Calculated properties

compound	system	theory	remark	result
methylated a-SiO₂ representing SiOCH, with surface densities of 2.8 nm⁻² for Si-CH₃ and 1.4 nm⁻² for OH	reaction EtOH → OEt* + H* (by O-H scission, opening one of the surface's Si-O bonds; EtOH = ethanol), simulation cell cross-section 1.45 nm²	r2SCAN+rVV10	one patch of a glass that a learned potential made; the slab may have a lower form	length of the new H-O bond in the product 0.97 Å; length of the new O-Si bond in the product 1.61 Å
OH-terminated a-WO₃ (4.1 OH/nm²) as a model for tungsten native oxide	reaction O-H* + MoO2(acac)2 → O-MoO(OH)(acac)2* (MoO2(acac)2 = bis(acetylacetonato)dioxomolybdenum), simulation cell cross-section 1.46 nm²	r2SCAN+rVV10	one patch of a glass that a learned potential made	length of the new H-O bond in the product 0.99 Å; length of the new Mo-O bond in the product 2.19 Å
a-Al₂O₃ with a surface OH coverage of 7.2 per nm²	reaction O-H* + RuO4 → O-RuO3(OH)*, simulation cell cross-section 1.11 nm²	r2SCAN+rVV10	one patch of a glass that a learned potential made; other bonds change too; the slab has a lower form	length of the new H-O bond in the product 0.97 Å; length of the new Ru-O bond in the product 1.87 Å
OH-terminated disordered RuO₂ layer on Ru(0001) at 3.8 OH/nm², modelling native ruthenium oxide	reaction AcOH → OAc* + H* (by O-H scission; AcOH = acetic acid), simulation cell cross-section 1.57 nm²	r2SCAN+rVV10	one patch of a glass that a learned potential made	length of the new H-O bond in the product 1.04 Å
a-HfO₂ with a surface OH coverage of 6.7 per nm²	reaction BuCCH → C6H9* + H* (by C-H scission; BuCCH = 1-hexyne), simulation cell cross-section 1.19 nm²	r2SCAN+rVV10	one patch of a glass that a learned potential made	length of the new H-O bond in the product 0.97 Å; length of the new C-Hf bond in the product 2.25 Å
β-Si3N4(0001) with 6.0 OH and 6.0 NH per nm²	reaction O-H* + MoO2Br2 → O-MoOBr2(OH)*, 1.50 nm² cell	r2SCAN+rVV10	the slab has a lower form	length of the new H-O bond in the product 0.99 Å; length of the new Mo-O bond in the product 1.87 Å
Cu2O(100) with 5.6 bridging OH per nm² (a model of copper's native oxide), carrying the product of O-H* + Ru(PhEt)(Et-chd) → O-Ru(PhEt)(Et-chd·H)*	reaction Ru(PhEt)(Et-chd·H)* + H2 → RuH(PhEt)(Et-chd·H)* + H* (with that H on an atom that held the fragment), simulation cell cross-section 1.43 nm²	r2SCAN+rVV10	a product has no bond to the surface, and might desorb; other bonds change too	length of the new H-O bond in the product 0.98 Å; length of the new Ru-H bond in the product 1.60 Å
OH-terminated 4H-SiC(0001) (one OH per surface Si atom)	reaction O-H* + RuO4 → O-RuO3(OH)*, simulation cell cross-section 0.98 nm²	r2SCAN+rVV10	on the hexagonally stacked one of this polytype's two terraces; the path was followed in a higher electronic state	length of the new H-O bond in the product 0.98 Å; length of the new Ru-O bond in the product 2.06 Å